Simulation summary

A defect pair of a F interstitial and a Mn-on-Ga substitution in wurtzite gallium(III) nitride [P63mc, No. 186] (charge +1, spin 1, about Cs symmetry, nucleus: N with 1 Mn at 1.91 Å and 3 Ga at 1.94 to 2.06 Å, 1.91 Å from the atom with the most spin) was studied in r²SCAN on HSE06 geometries (remark: may be spin-contaminated), where its e²Qq/h (¹⁴N) equals 1.92 MHz and its spin-up minus spin-down electron count in the atom's Voronoi cell equals -0.105 electrons.
Within r²SCAN on HSE06 geometries, Ge on Al's site next to Ti on Al's site in wurtzite AlN [P63mc] (charge -1, spin 1/2, about Cs symmetry, nucleus: N with 3 Al at 1.80 to 2.00 Å and 1 Ti at 1.88 Å, 1.88 Å from the atom with the most spin) is found to have an e²Qq/h (¹⁴N) of 0.95 MHz and a spin-up minus spin-down electron count in the atom's Voronoi cell of -0.011 electrons.